Calculated properties

DFT-LDA run on Ga2AuPt2 (100) surface [P4/mbm, No. 127], 14.8 Å thick (remark: doubtful: it includes the strain energy of another functional's geometry) finished: surface energy = 1.97 J/m²
GGA-PBEsol run on Ni7CoFe4 [P-1, No. 2], V(Ni)× (site 3 of 4), 24-atom host supercell finished: density of states within about 0.4 eV of the Fermi level = 1.047 states/eV per atom, spin polarisation near the Fermi level = -55.14 %, net spin moment of the cell = 32.85 μB, largest spin moment on one atom = 2.731 μB
GGA-PBEsol run on AgRbO2 [Cmcm, No. 63] finished: bulk modulus = 31 GPa
GAM run on W (tungsten) [Pm-3n, No. 223], In(W) (12-fold site), 1 out of 32 (remark: doubtful: it includes the strain energy of another functional's geometry) finished: substitution energy = 2.13 eV
GGA-PBEsol run on CdZnHg2S4 [Cm, No. 8] finished: lattice constant a = 13.49 Å, lattice constant b = 4.041 Å, lattice constant c = 7.032 Å, density = 6.218 g/cm³, mean distance to the nearest neighbour = 2.428 Å, β of the conventional cell = 99.72 °
LAK run on GaInPt [F-43m, No. 216] (remark: doubtful: it includes the strain energy of another functional's geometry) finished: energy of mixing from PtIn2 and PtGa2 in the Fm-3m structure = 56.84 meV/atom
N12 run on Co3MgCaO8 [Cm, No. 8] finished: net magnetic moment = 0.23 μB per atom
r2SCAN+D3(BJ) run on HgGeF6 [R-3], O substituting for F, 1 in 24 finished: calculated widest gap near the Fermi level = 1.720 eV, calculated gap between filled and empty levels = 1.720 eV